Ti3Zn [Pm-3n, #223] by GGA-PBEsol (remark: without LO-TO splitting) → top zone-centre optical mode 324 cm^-1
KNbS2 [P-6m2, #187] by PBEsol+DMFT → highest long-lived on-site d-electron moment in the paramagnetic (PM) phase 0.000 μB, highest instantaneous on-site magnetic moment of the d electrons 1.659 μB
B4CO4 [I-4, #82] by LC-ωPBE → calculated minimum vertical band gap 12.97 eV
ε-InSe [P-6m2, #187], +2.4% uniaxial strain along [0001], other dimensions held by rVV10 → elastic strain energy 1.877 meV per atom, stress along the uniaxial loading direction (positive for tension) 0.747 GPa
Zn2AlBiO6 [R3, #146] by r²SCAN → enthalpy of formation -1.8 eV per atom
ZrNbAl6 [Cmmm] by MACE-MPA-0 (machine-learned potential) → atomic volume 16 A^3/atom
LiAgAlGaS4 [I-4, #82] by GGA-PBEsol → mean high-frequency relative permittivity 5.633, static refractive index n(0) averaged over directions 2.373, refractive index difference ne − no 0.030
MgO [F-43m] by LDA (VWN) → calculated VBM–CBM gap 3.5 eV [experimental value: MgO (rock-salt, Fm-3m): band gap = 8.0 eV (approximate value)]
Ta2VCo2Cu [C2/m, #12] by HSE → enthalpy of formation 0.2 eV per atom
brookite TiO2 [Pbca] by GGA-PBEsol → calculated VBM–CBM gap 2.3 eV [experimental value: band gap = 3.2 eV (brookite)]
chalcopyrite ZnGeSb2 [I-42d, #122], -1.5% biaxial strain in the (001) plane by HSE → calculated VBM–CBM gap 0.5 eV
WTa2 [P-1, #2] by GGA-PBEsol (remark: without LO-TO splitting) → top zone-centre optical mode 187 cm^-1